Simulation summary

compound, symmetry, system, theory, remark, N↑ − N↓ in the atom's Voronoi cell [electrons]
α-quartz SiO2, P3221, "B on Si's site next to C on O's site, charge -1, spin 1, about C1 symmetry, nucleus: Si with 3 O at 1.63 to 1.64 Å and 1 C at 1.78 Å, 1.78 Å from the atom with the most spin", DD-PBE0 on HSE06 geometries, -, 0.084
diamond cubic Si, Fd-3m, "vacancy of Si, charge +1, spin 1/2, about D2d symmetry, nucleus: Si with 4 Si at 2.35 to 2.37 Å, 5.96 Å from the atom with the most spin, mean of 8 alike", DD-PBE0 on HSE06 geometries, the ground state is unsure; may not be the lowest state of this charge; not fully relaxed; not the lowest state that a search found, 0.007
hafnium(IV) silicate, I4₁/amd, "V_Hf, charge +1, spin 1/2, about C1 symmetry, nucleus: Si with 4 O at 1.62 to 1.63 Å, 3.43 Å from the atom with the most spin", DD-PBE0 on HSE06 geometries, the state is in doubt, -0.001
ordered Hf₀.₅Zr₀.₅O₂, Pc, "Si_Hf, polar orthorhombic phase, Hf and Zr in alternate (001) planes, charge +1, spin 1/2, about C1 symmetry, nucleus: Hf with 7 O at 2.04 to 2.22 Å, 2.04 Å from the atom with the most spin", PBEsol on HSE06 geometries, -, -0.013
β-trisilicon tetranitride, -, "nearest-neighbor V_N–Ti_Si pair, charge -3, spin 1, on the N site with 3 Si at a mean 1.74 Å, about Cs symmetry, nucleus: Si with 4 N at 1.67 to 1.74 Å, 4.96 Å from the atom with the most spin, mean of 2 alike", DD-PBE0 on HSE06 geometries, the ground state is unsure, 0.005
monoclinic hafnium(IV) oxide, -, "nearest-neighbor V_O–F_O pair, charge -2, spin 1/2, on the O site with 4 Hf at a mean 2.20 Å and the O site with 3 Hf at a mean 2.08 Å, about C1 symmetry, nucleus: Hf with 6 O at 2.06 to 2.27 Å, 3.3 Å from the atom with the most spin", DD-PBE0 on HSE06 geometries, -, 0.080
disilicon dinitride oxide, Cmc2₁, "N_O, charge 0, spin 1/2, about Cs symmetry, nucleus: Si with 1 O at 1.62 Å and 3 N at 1.72 Å, 4.17 Å from the atom with the most spin, mean of 2 alike", r2SCAN on HSE06 geometries, -, 0.003
4H-carborundum, -, "nearest-neighbor Oᵢ–Nᵢ pair, 4H polytype, charge +2, spin 1/2, about Cs symmetry, nucleus: Si with 4 C at 1.85 to 1.90 Å, 2.77 Å from the atom with the most spin, mean of 2 alike", PBEsol on HSE06 geometries, -, 0.035
C, Fd-3m, "vacancy of C next to interstitial H, charge 0, spin 3/2, about C3v symmetry, nucleus: C with 1 H at 1.12 Å and 3 C at 1.52 Å, 2.73 Å from the atom with the most spin", r2SCAN on HSE06 geometries, a state with opposed spins is lower; not HSE06's ground state, 0.115
m-zirconium(IV) oxide, -, "nearest-neighbor Hᵢ–Hᵢ pair, charge -1, spin 1/2, about C1 symmetry, nucleus: Zr with 7 O at 2.04 to 2.31 Å, 4.01 Å from the atom with the most spin", r2SCAN on HSE06 geometries, this charge is never the stable one, 0.028
wurtzite aluminium nitride, -, "C_Al, charge 0, spin 1/2, about Cs symmetry, nucleus: Al with 4 N at 1.87 to 2.00 Å, 3.08 Å from the atom with the most spin, mean of 2 alike", r2SCAN on HSE06 geometries, -, 0.014
diamond-cubic germanium, Fd3̄m, "nearest-neighbor Fᵢ–V_Ge pair, at the measured lattice, charge -2, spin 1/2, about C1 symmetry, nucleus: Ge with 4 Ge at 2.45 to 2.46 Å, 2.46 Å from the atom with the most spin", DD-PBE0 on HSE06 geometries, probably depends on the cell's size; sensitive to the k-mesh, 0.038